Calculated properties

formula & case & theory & remark & dissociation energy at 0 K [eV] \\
\hline
the gas-phase dissociation SeCl(NEt2)⁺ → SeCl⁺ + NEt2 & - & ωB97M-V//ωB97X-D3(BJ) & not checked against measurements; the ion is at best metastable & 3.65 \\
gas-phase dissociation NEtMe2⁺ → NMe2⁺ (rearranged) + C2H5 & parent molecule: ethyldimethylamine & ωB97M-V//ωB97X-D3(BJ) & not checked against measurements & 1.41 \\